{"formula": "amorphous oxide of Ga and Zn in the atomic ratio 1:2", "case": "O atom (bonded to 2 Ga and 1 Zn; 2.52 Å from the defect) at interstitial H (charge +1; as a hydroxyl; nearest metals Ga at 2.4 Å, Zn at 2.5 Å, Zn at 2.6 Å, Ga at 2.8 Å and Zn at 3.1 Å)", "xc": "LAK on r2SCAN geometries", "remark": "such values missed their lab check; a learned potential made the glass", "C_Q(¹⁷O) [MHz]": -4.22}
{"formula": "clean Si(001)-(2×1) surface, εxx = εyy = −3.0%", "case": "reaction N (adatom) + Si (top layer) → N (top layer) + Si (adatom) (an adatom's exchange into the top layer), 2.22 nm² surface cell", "xc": "RPBE//r2SCAN+rVV10", "remark": "not checked against measurements", "ΔrE [eV]": -0.01}
{"formula": "Zr2Al", "sg": "I4/mcm", "xc": "DFT-PBEsol", "remark": "not checked against measurements", "electron-phonon coupling constant λ": 0.635, "λtr along the a axis": 0.593, "transport electron-phonon coupling constant λtr along c": 0.642, "logarithmically averaged phonon energy ħω_log [meV]": 13.3}
{"formula": "amorphous In-Ga-Zn-O (In:Ga:Zn = 2:1:1)", "case": "O atom (bonded to 1 In and 2 Ga; 2.84 Å from the defect) at an O vacancy (charge 0; the missing O was bonded to 1 In, 1 Ga and 1 Zn; nearest metals Ga at 1.5 Å, In at 1.7 Å, Zn at 2.0 Å, Ga at 3.1 Å and Zn at 3.5 Å)", "xc": "DFT-r2SCAN", "remark": "such values missed their lab check; a learned potential made the glass", "C_Q(¹⁷O) [MHz]": 5.56, "asymmetry parameter of the nuclear quadrupole interaction": 0.27}